Computed values

| formula | symmetry | system | method | remark | result |
|---|---|---|---|---|---|
| monoclinic ordered Hf0.5Zr0.5O2(010) surface | Pc, No. 7 | 10.0 Å film | LDA | - | valence band maximum below the vacuum level 7.4 eV |
| tetragonal Cu2AlGaSe4 | I-4, No. 82 | - | PBEsol | doubtful: it includes the strain energy of another functional's geometry | mixing enthalpy with respect to I-42d CuAlSe2 and I-42d CuGaSe2 1.245 meV/atom |